| Compound | Space group | Functional | Remark | E_mix (ref. Hf3NbN4 and Hf3ZrN4, both C2/c) [meV/atom] |
|---|---|---|---|---|
| Hf6ZrNbN8 | #5 | optB88-vdW | doubtful: it includes the strain energy of another functional's geometry | -1.186 |